Computed values

PET-OMat-S (machine-learned potential) gives Hf$_{2}$Ni$_{4}$ZnGa [P$\bar{3}$m1] a lowest zone-center optical phonon frequency (negative if imaginary) of 93.01 cm-1.
DFT-PBEsol predicts that CsSbF4 [C2] has an effective mass of electrons of 1.40 m0.
DFT-PBEsol gives WTi$_{2}$Al$_{3}$ [Amm2] a DOS near E$_{F}$ (about ±0.2 eV) of 0.704 states/eV per atom.
MACE-MPA-0 (machine-learned potential) gives BiSbO$_{2}$Se [Cmmm] a cell volume per atom of 18 Å³/atom.
DFT-PBEsol predicts that Zr$_{3}$Pt$_{2}$NiSi$_{3}$ [P3m1] (lattice fixed to that of Ti$_{3}$Pt$_{2}$NiSi$_{3}$) has an elastic stiffness c13 of 206.3 GPa, an elastic stiffness c33 of 399.9 GPa, an elastic stiffness c44 of 89.88 GPa, a ν$_{VRH}$ of 0.351, a longitudinal sound speed in the polycrystalline material of 6.400 km/s and a speed of sound (shear waves, polycrystal) of 3.064 km/s.
SevenNet-l3i5 (machine-learned potential) predicts that KAuBa2Sb2 [P-6m2] has an E$_{form}$ of -0.6 eV atom⁻¹.
DFT (r2SCAN) predicts that Ti$_{2}$PtNiSi$_{2}$ [R3m] (uniaxial strain ε = -1.2% along [11$\bar{2}$0]) has a cell volume per atom of 15 Å³/atom.
LDA+SOC predicts that LuCu$_{5}$ [F$\bar{4}$3m] (lattice fixed to that of UCu$_{5}$) has a DOS near E$_{F}$ (about ±0.2 eV) of 0.511 states/eV per atom.